With PBE0-D3(BJ)//ωB97X-D3(BJ), we obtain for the exchange reaction Ti(CH3)Cl3(g) + AlH3(g) → TiHCl3(g) + AlH2(CH3)(g) (remark: not checked against measurements) an enthalpy change from reactants to products at 298 K of 17.9 kJ/mol.
With ωB97M(2)//PBE0-D3(BJ), we obtain for the gas-phase reaction GaMe2(O2CH) → GaHMe2 + CO2 (remark: not checked against measurements) a reaction enthalpy change, ΔH_rxn (298 K) of 111.9 kJ/mol.
Calculations on the gas-phase reaction Zn(Me-amd)2 + H2O → Zn(OH)(Me-amd) + HMe-amd (Me-amd: N,N'-dimethylacetamidinato) with PBE0-D3(BJ) (remark: not checked against measurements) yield a reaction enthalpy change, ΔH_rxn (298 K) of 38.3 kJ/mol and a reaction entropy at 298 K and 1 bar of 34 J/(mol K).
With ωB97M-V//ωB97X-D3(BJ), we obtain for the bimolecular gas-phase abstraction step CH3 + SiH3N(CH3)2 → CH4 + SiH2N(CH3)2 an enthalpy change from reactants to products at 298 K of -63.9 kJ/mol, a Gibbs free energy change for the reaction at 100 °C and 1 bar of -60.7 kJ/mol, a Gibbs free energy change for the reaction at 200 °C and 1 bar of -59.7 kJ/mol, a Gibbs free energy change for the reaction at 300 °C and 1 bar of -58.5 kJ/mol and a Gibbs free energy change for the reaction at 400 °C and 1 bar of -57.2 kJ/mol.
With PBE0-D3(BJ), we obtain for the gas-phase reaction Ge(NMe2)4 + H2S → Ge(NMe2)3(SH) + HNMe2 (remark: not checked against measurements) a reaction enthalpy change, ΔH_rxn (298 K) of -40.3 kJ/mol and a reaction entropy at 298 K and 1 bar of 46 J/(mol K).
With PW6B95-D3(BJ)//ωB97X-D3(BJ), we obtain for the protolytic elimination of C2H6 from Al(C2H5)3 + N2H4 to form Al(NH2NH)(C2H5)2 in the gas phase an enthalpy change from reactants to products at 298 K of -117.4 kJ/mol.
Calculations on the gas-phase silylation GeH4 + SiH4 → GeH3SiH3 + H2 with CCSD(T)//ωB97X-D3(BJ) (remark: not checked against measurements) yield an enthalpy change from reactants to products at 298 K of -0.3 kJ/mol.
Calculations on the gas-phase reaction GeCl4 + H2S → GeCl3(SH) + HCl with PBE0-D3(BJ) (remark: not checked against measurements) yield a reaction enthalpy change, ΔH_rxn (298 K) of 11.1 kJ/mol and a reaction entropy at 298 K and 1 bar of 16 J/(mol K).
Calculations on the gas-phase reaction S(OiPr)2 → S(OH)(OiPr) + propene with PBE0-D3(BJ) (remark: not checked against measurements) yield a reaction enthalpy change, ΔH_rxn (298 K) of 83.7 kJ/mol and a reaction entropy at 298 K and 1 bar of 189 J/(mol K).
Calculations on the bimolecular oxidative-addition reaction between IrCl(CO)3(g) and NH3(g) producing IrH(NH2)Cl(CO)3(g) with ωB97M-V//ωB97X-D3(BJ) (remark: this method missed its lab check on transition metals' reaction enthalpies) yield an enthalpy change from reactants to products at 298 K of 54.4 kJ/mol, a Gibbs free energy change for the reaction at 100 °C and 1 bar of 109.1 kJ/mol, a Gibbs free energy change for the reaction at 200 °C and 1 bar of 123.7 kJ/mol, a Gibbs free energy change for the reaction at 300 °C and 1 bar of 138.1 kJ/mol and a Gibbs free energy change for the reaction at 400 °C and 1 bar of 152.3 kJ/mol.
Calculations on the gas-phase reaction CH2C(OH)CHCO → CH2C(CH)OH + CO with PBE0-D3(BJ) (remark: not checked against measurements; a species has a lower, rearranged form) yield a molar enthalpy of reaction at 298 K of 306.6 kJ/mol and a reaction entropy at 298 K and 1 bar of 165 J/(mol K).
Calculations on the gas-phase reaction Sc(OiPr)3 → Sc(OH)(OiPr)2 + propene with CCSD(T)//PBE0-D3(BJ) (remark: not checked against measurements) yield a reaction enthalpy change, ΔH_rxn (298 K) of 64.3 kJ/mol.